gas-phase reaction of Ir(hfac)(CO)2 with CH3OH to give IrH(CH3O)(hfac)(CO)2, hfac: hexafluoroacetylacetonate / ωB97X-D3(BJ) / Hirshfeld charge on the Ir in the product: 0.30 e
gas-phase oxidative addition IrCp + CH4 → IrH(CH3)Cp / ωB97X-D3(BJ) / Hirshfeld charge on the Ir in the product: 0.14 e
oxidative addition Ir(CH2CHCH2)(CO)3(g) + N2H4(g) → Ir(CH2CHCH2)(NH2)2(CO)3(g) / ωB97X-D3(BJ) / Hirshfeld charge on the Ir in the product: 0.25 e